First-principles data

compound & symmetry & method & remark & result \\
\hline
Co4Y & #139 & DFT (r2SCAN) & - & atomic volume 14.8 Å^3/atom \\
Ba2Ag2Br & R-3m & r²SCAN+rVV10 & - & volume-normalised absorption cross-section of a small spherical particle in water over 400–700 nm 39 μm²/μm³; volume-normalised absorption cross-section of a small spherical particle in water over 700–1350 nm 9.8 μm²/μm³ \\
C3Nb2Zr & #71 & DFT (r2SCAN) & - & interband ε_2 at 3 eV 8.8; interband ε_2 at 5 eV 12 \\
Ca5YPt6 & Cmmm & DFT (r2SCAN) & - & formation energy per atom -1.01 eV per atom \\
Be2MgSe3 & #9 & GW (G0W0 from r²SCAN) & - & calculated smallest direct band-gap energy E_g,dir 4.67 eV; quasiparticle renormalization factor Z at the VBM 0.80; QP renormalization factor Z_CBM 0.82; calculated E_g^SOC 4.29 eV; calculated E_g^dir (with SOC) 4.66 eV \\
Cu2Pt8Sb & #12 & DFT (r2SCAN) & - & Fermi-level density of states 0.79 per eV per atom \\
Ti3VGa2 & Cmmm & DFT (r2SCAN) & - & atomic volume 15.6 Å^3/atom \\
MnPd9Pt2 & #123 & DFT (r2SCAN) & - & magnetisation μ_0M 0.50 T; spin polarisation at the Fermi level -34 % \\
Rb2PaOs3O12 & C2 & DFT (r2SCAN) & - & Pa 6d projected DOS at the Fermi level (states/eV per Pa atom) 0.063; Pa 5f projected DOS at the Fermi level (states/eV per Pa atom) 0.22; Os 5d projected DOS at the Fermi level (states/eV per Os atom) 0.89; O 2p projected DOS at the Fermi level (states/eV per O atom) 0.19 \\
Mn8O29Sr16 & #1 & r²SCAN+U & - & m_e* 2.50 mₑ \\
BiMnO3 & #14 & r²SCAN+U shifted to the HSE06 gap & - & calculated onset–gap separation (E_onset − E_gap) 0.02 eV; photon energy at which the direct absorption coefficient reaches 10 μm⁻¹ 1.77 eV; coefficient of direct absorption for 589 nm light 13 per μm; ideal solar cell efficiency η (thickness L = 0.5 μm, direct absorption) 29.0 % \\
As2Ni7Pt & #139 & DFT (r2SCAN) & metallic, and in good metals electrons carry most of the heat & K/μ 3.42; v_l 5.10 km s⁻¹; shear wave velocity 2.34 km s⁻¹; average speed of sound 2.64 km s⁻¹; Debye temperature T_D 337 K; κ_ph,min 1.0 W/mK \\